Relaxed structures from a DFT study of the gas-phase protolysis NbCp(CO)4 + CH3OH → Nb(CH3O)(CO)4 + CpH

They can include metastable forms and fragments. Learned potentials proposed many of the starting structures.

A free molecule (5 C, 3 H, 1 Nb and 5 O atoms, singlet), relaxed in ωB97X-D3(BJ):
14
pbc="F F F"
Nb -0.276 -0.1 -0.106
C 2.645 0.962 1.024
H 3.3 0.105 1.253
H 3.141 1.593 0.267
H 2.506 1.556 1.943
O 1.405 0.511 0.545
C -0.513 -1.483 -1.637
O -0.607 -2.249 -2.485
C -1.335 0.791 -1.654
O -1.893 1.307 -2.513
C -2.119 0.527 0.617
O -3.12 0.895 1.041
C -1.299 -1.749 0.636
O -1.835 -2.665 1.07

The products' complex (10 C, 9 H, 1 Nb and 5 O atoms, singlet), relaxed in ωB97X-D3(BJ):
25
pbc="F F F"
Nb -0.079 -0.165 -0.542
C 0.139 2.45 0.888
H 0.661 3.171 1.553
C -0.074 1.124 1.6
H -0.846 0.935 2.347
C 1.071 0.35 1.461
H 1.354 -0.5 2.081
C 1.809 0.843 0.305
H 2.816 0.541 0.02
C 1.048 1.935 -0.215
H 1.438 2.593 -0.995
C 1.024 0.352 -2.305
O 1.627 0.656 -3.228
C -1.682 1.227 -0.965
O -2.517 1.951 -1.231
C 1.238 -1.834 -0.234
O 1.99 -2.684 -0.114
C -0.977 -1.381 -2.207
O -1.509 -2.086 -2.914
C -1.544 -2.513 0.846
H -1.272 -3.33 0.144
H -0.797 -2.526 1.667
H -2.523 -2.779 1.286
O -1.618 -1.27 0.214
H -0.779 2.94 0.54
